First-principles data

1. monoclinic hafnium(IV) oxide (P2₁/c), substitutional W impurity at the Hf site neighboring a substitutional Mg impurity at the Hf site (W_Hf–Mg_Hf): HSE06 (remark: the host may rearrange around Mg_Hf–W_Hf(+2)) net spin moment at charge +2 0 μB